Simulation summary

r²SCAN with HSE06 band edges predicts that Pt5Ga3 on diamond(110) (remark: this method failed its lab check) has an electron barrier of 4.18 eV and a hole barrier of 1.12 eV.
r²SCAN+rVV10 with HSE06 band edges gives P4132 Mo3Al2C(110) on Fm-3m HfO2(110) (remark: this method failed a lab check: a barrier's change between two metals on one substrate) an electron barrier of 1.32 eV and a hole barrier of 4.11 eV.
r²SCAN with hybrid band edges predicts that the Mg0.7Al0.3O1.15/Ge heterojunction (remark: a learned potential made the glass; this method failed its lab check) has an electron barrier of 2.247 eV and a hole barrier of 3.283 eV.
r²SCAN with HSE06 band edges gives a Ta5Si3 contact on 4H-SiC(000-1) (remark: this method failed its lab check) an electron barrier of 1.57 eV and a hole barrier of 1.57 eV.
r²SCAN with HSE06 band edges gives a RhSi contact on ZnSe(001) (remark: this method failed a lab check: a barrier's change between two contacts on one III–V crystal; this method failed a lab check: a barrier's change between two nitrides or other such compounds on Si or Ge) an electron barrier of 1.20 eV and a hole barrier of 1.09 eV.
r²SCAN with HSE06 band edges predicts that a ZrRh3 contact on GaAs(001) (remark: this method failed its lab check) has an electron barrier of 0.58 eV and a hole barrier of 0.65 eV.
r²SCAN with HSE06 band edges gives a LaCu2 contact on c-BN(001) (remark: this method failed its lab check) an electron barrier of 2.85 eV and a hole barrier of 2.93 eV.
r²SCAN with hybrid band edges predicts that the Hf0.8Sc0.2O1.38N0.35/GaN heterojunction (remark: a learned potential made the glass; this method failed a lab check: barrier for electrons) has an electron barrier of 1.147 eV.
r²SCAN+rVV10 with HSE06 band edges gives the interface between Mo(110) and K-terminated cubic perovskite-type KMgF3(001) an electron barrier of 5.35 eV.
r²SCAN+rVV10 with HSE06 band edges gives tetragonal TeO2(101) with a hexagonal V2AlC(0001) overlayer (remark: this method failed a lab check: a barrier's change between two metals on one substrate) an electron barrier of 1.31 eV and a hole barrier of 2.82 eV.
r²SCAN+rVV10 with HSE06 band edges predicts that P6/mmm HfB2(10-11) on Ibam SiSe2(110) (remark: this method failed a lab check: a barrier's change between two metals on one substrate) has an electron barrier of 0.54 eV and a hole barrier of 2.12 eV.
r²SCAN with HSE06 band edges predicts that a Ni2Si contact on Si(001), with S segregated at the interface (remark: this method failed its lab check) has an electron barrier of 0.41 eV and a hole barrier of 0.71 eV.
r²SCAN+rVV10 with HSE06 band edges gives tetragonal KrF2(101) with a tetragonal Ni2B(101) overlayer (remark: this method failed a lab check: a barrier's change between two metals on one substrate) an electron barrier of 0.53 eV and a hole barrier of 4.11 eV.
r²SCAN with HSE06 band edges predicts that a Hf contact on c-BN(001) (remark: this method failed its lab check) has an electron barrier of 2.96 eV and a hole barrier of 2.82 eV.
r²SCAN+rVV10 with HSE06 band edges predicts that I4/mmm WSi2(101) on P63/mmc BaAgSb(0001) (remark: this method failed a lab check: a barrier's change between two metals on one substrate) has an electron barrier of 0.82 eV and a hole barrier of -0.47 eV.
r²SCAN with HSE06 band edges gives a WIr3 contact on 3C-SiC(110) (remark: this method failed its lab check) an electron barrier of 0.85 eV and a hole barrier of 1.37 eV.
r²SCAN with HSE06 band edges gives Pt3Ga on GaN(10-10) (remark: this method failed its lab check) an electron barrier of 1.25 eV and a hole barrier of 1.90 eV.
r²SCAN with HSE06 band edges predicts that TiGe2 on AlGaN2(10-10) (remark: this method failed its lab check) has an electron barrier of 1.15 eV and a hole barrier of 3.03 eV.
r²SCAN with hybrid band edges predicts that the Ta0.8Tb0.2O2.3/4H-SiC heterojunction (remark: a learned potential made the glass; this method failed a lab check: barrier for electrons; 4f levels left out) has an electron barrier of 0.375 eV.
r²SCAN+rVV10 with HSE06 band edges gives rhombohedral MgPSe3(0001) with a hexagonal Tm(0001) overlayer (remark: this method failed a lab check: a barrier's change between two metals on one substrate; 4f levels left out) an electron barrier of 1.59 eV and a hole barrier of 1.42 eV.
r²SCAN+rVV10 with HSE06 band edges predicts that Pnma Pd3B(010) on Pca21 HfO2(210) (remark: this method failed a lab check: a barrier's change between two metals on one substrate) has an electron barrier of 2.61 eV and a hole barrier of 3.43 eV.
r²SCAN+rVV10 with HSE06 band edges gives trigonal Te(10-10) with a L12 Ni3Si(100) overlayer (remark: this method failed a lab check: a barrier's change between two metals on one substrate) an electron barrier of 0.15 eV and a hole barrier of 0.26 eV.
r²SCAN+rVV10 with HSE06 band edges predicts that hexagonal ZnO(0001)A with a fluorite-type NiSi2(111) overlayer (remark: this method failed a lab check: a barrier's change between two metals on one substrate) has an electron barrier of -0.24 eV and a hole barrier of 2.76 eV.
r²SCAN+rVV10 with HSE06 band edges gives paraelectric BaAl2O4(0001) with an orthorhombic Mo2C(010) overlayer (remark: this method failed a lab check: a barrier's change between two metals on one substrate) an electron barrier of 1.59 eV and a hole barrier of 4.05 eV.